{"formula": "MgLaNiAl(110) slab", "sg": "Cmc2₁, orthorhombic", "case": "d_slab = 4.0 Å", "xc": "SevenNet-l3i5 (machine-learned potential)", "γ_surf [J m-2]": 0.9}
{"formula": "ordered Sn₀.₂₅Ge₀.₇₅", "sg": "Cm, monoclinic", "case": "B_Ge defect (site 10 of 12), site fraction 1/36", "xc": "DFT-r2SCAN", "electronic density of states near the Fermi level (within about 0.4 eV) [states/eV per atom]": 0.095}
{"formula": "Li₂AgMnCl₆", "sg": "P1, triclinic", "case": "Ag_Li⁰ defect (site 2 of 2), 30-atom supercell", "xc": "PBEsol+DMFT", "largest paramagnetic-state d-shell local moment at long times [Bohr magnetons]": 4.223, "largest instantaneous d-shell magnetic moment [Bohr magnetons]": 4.306}
{"formula": "Ti3TaN", "sg": "Pm-3m", "xc": "HSEsol", "computed bandgap [eV]": 0.0}
{"formula": "BaCu2Si", "sg": "Pmmn", "case": "(100) surface, 12.5 Å film", "xc": "r2SCAN+SOC", "remark": "doubtful", "electronic density of states near the Fermi level (within about 0.2 eV) [states/eV per atom]": 0.303}
{"formula": "LaScVAsO8", "sg": "I-4m2", "xc": "DFT-HSE06", "formation energy from the elements [eV per atom]": -2.8}
{"formula": "Cd₆Te₅Se", "sg": "I222, orthorhombic", "xc": "bond-order (force field)", "remark": "doubtful: it relaxed to a cell whose proportions differ from the given one's by over 8%", "volume per atom [Å3/atom]": 29}
{"formula": "SrPdP", "sg": "I4₁md, tetragonal", "xc": "DFT-r2SCAN", "electronic density of states near the Fermi level (within about 0.2 eV) [states/eV per atom]": 0.424}
{"formula": "BiPO4", "sg": "Cmcm", "case": "(100) surface, 10.5 Å film", "xc": "TM", "electron affinity (EA) [eV]": 3.9}
{"formula": "ordered Zr₀.₅Ti₀.₅As(112̄0) slab", "sg": "P3̄m1, trigonal", "case": "d_slab = 9.2 Å", "xc": "DFT-r2SCAN", "γ_surf [J m-2]": 1.5}
{"formula": "ScInSe₂(112̄0) slab", "sg": "R3m, rhombohedral", "case": "d_slab = 7.6 Å", "xc": "DFT-HSE06", "⟨dNN⟩ [Å]": 2.638, "film thickness measured between the outermost atomic centers [Å]": 6.484, "shortest interatomic distance [Å]": 2.531}
{"formula": "CuBr₂", "sg": "C2/m, monoclinic", "case": "2D slab, 3 monolayers", "xc": "rev-vdW-DF2", "work function φ [eV]": 6.1}
{"formula": "InSbSeTe2", "sg": "R-3m", "case": "sheet, 1 layer", "xc": "SevenNet-l3i5+D3(BJ) (machine-learned potential)", "formation energy from the elements [eV per atom]": -0.2}
{"formula": "V₃W(110) slab", "sg": "Fm3̄m, cubic", "case": "d_slab = 8.5 Å", "xc": "LDA+SOC", "γ_surf [J m-2]": 3.0}
{"formula": "TiNb₄C₄", "sg": "I4/m, tetragonal", "xc": "MACE-MPA-0 (machine-learned potential)", "lowest optical-branch frequency at the BZ center (negative for an imaginary mode) [cm^-1]": 164.6}
{"formula": "SrIn₅(101̄0) slab", "sg": "P6/mmm, hexagonal", "case": "d_slab = 4.5 Å", "xc": "DFT (LDA)", "computed bandgap [eV]": 0.0}
{"formula": "Cs3CoH6", "sg": "Fm-3m", "case": "(110) surface, 6.2 Å film", "xc": "DFT-r2SCAN", "electron affinity (EA) [eV]": 0.8}
{"formula": "Co₄PtNi₃(112̄0) slab", "sg": "R3m, rhombohedral", "case": "d_slab = 6.3 Å", "xc": "DFT-r2SCAN", "computed bandgap [eV]": 0.0}
{"formula": "BaRh₂In₅", "case": "slab cut parallel to the (010) plane, slab thickness of about 8 Å, indexed in the ordered cell, In atoms nearest the surface replaced with Ga", "xc": "MS-PBEl", "work function φ [eV]": 3.8}
{"formula": "SrGaN(100) slab", "sg": "P4/nmm, tetragonal", "case": "d_slab = 9.4 Å", "xc": "MACE-MPA-0 (machine-learned potential)", "γ_surf [J m-2]": 0.8}
{"formula": "La₁₄InSn", "sg": "P4/mmm, tetragonal", "xc": "DFT-HSE06", "electronic density of states near the Fermi level (within about 0.4 eV) [states/eV per atom]": 1.049}
{"formula": "Ca₂AgAuAs₂", "case": "slab cut parallel to the (112̄0) plane, ~9 Å thick, outermost Ag replaced by Cu", "xc": "DFT-HSE06", "electron affinity (EA) [eV]": 3.3}
{"formula": "Cu₃Zn", "sg": "C2/m, monoclinic", "case": "v_Cu⁰ defect (site 2 of 3), 32-atom supercell", "xc": "DFT-HSE06", "electronic density of states near the Fermi level (within about 0.4 eV) [states/eV per atom]": 0.203}
{"formula": "BaMgBiH", "sg": "P3m1, trigonal", "case": "v_Bi⁰ defect, 32-atom supercell", "xc": "DFT-HSE06", "remark": "doubtful", "computed largest energy gap near the Fermi level [eV]": 0.702, "net μ_spin per cell [Bohr magnetons]": 0.500, "largest single-site spin moment (m_max) [Bohr magnetons]": 0.019}